DFT results

- Nb(CH3O)5 + OH → Nb(CH3O)4(HCHO) + H2O (abstraction, gas phase): ωB97X-D3(BJ) length of the first reactant's carbon–hydrogen bond undergoing reaction 1.10 Å, MBO(C–H) for the reacting bond in the first reactant 0.96, q_Hirshfeld(Nb) in the first reactant 1.00 e, C Hirshfeld charge (reaction site, first reactant) -0.03 e
- the gas-phase abstraction Ta(CH3O)5 + CH3 → Ta(CH3O)4(HCHO) + CH4: ωB97X-D3(BJ) length of the first reactant's carbon–hydrogen bond undergoing reaction 1.10 Å, MBO(C–H) for the reacting bond in the first reactant 0.96, q_Hirshfeld(Ta) in the first reactant 0.87 e, C Hirshfeld charge (reaction site, first reactant) -0.03 e
- gas-phase abstraction Ti(CH3)2Cp2 + NH2 → Ti(CH2)(CH3)Cp2 + NH3: ωB97X-D3(BJ) length of the first reactant's carbon–hydrogen bond undergoing reaction 1.10 Å, MBO(C–H) for the reacting bond in the first reactant 0.91, q_Hirshfeld(Ti) in the first reactant 0.34 e, C Hirshfeld charge (reaction site, first reactant) -0.28 e
- the gas-phase abstraction Co(tmeda)Cl2 + NH2 → Co(CH3N(CH3)CH2CHN(CH3)CH3)Cl2 + NH3, tmeda: tetramethylethylenediamine: ωB97X-D3(BJ) length of the first reactant's carbon–hydrogen bond undergoing reaction 1.11 Å, MBO(C–H) for the reacting bond in the first reactant 0.93, q_Hirshfeld(Co) in the first reactant 0.26 e, C Hirshfeld charge (reaction site, first reactant) -0.02 e
- the reactant complex of the gas-phase abstraction W((CH3)3CN)2(N(CH3)2)2 + OH → W((CH3)3CN)2(CH3NCH2)(N(CH3)2) + H2O, doublet: ωB97X-D3(BJ) C–H distance (bond broken in the reaction) 1.11 Å, Mayer bond index of the C-H bond that the reaction cleaves 0.91, O–H separation for the bond created by the reaction 2.80 Å, bond order (Mayer) of the O–H bond formed on going from reactants to products 0.00
- the reactant complex of the gas-phase abstraction Sc(Me-amd)Cp2 + H → Sc(CH3NC(CH2)NCH3)Cp2 + H2, doublet; Me-amd: N,N'-dimethylacetamidinate: ωB97X-D3(BJ) C–H distance (bond broken in the reaction) 1.10 Å, Mayer bond index of the C-H bond that the reaction cleaves 0.94, internuclear distance R(H–H) of the bond created by the reaction 3.11 Å, bond order (Mayer) of the H-H bond created by the reaction 0.00